{"compound": "CsNaSn2O3", "space_group": "C2", "method": "LDA", "m_h* (harmonic average over directions) [mₑ]": 0.725}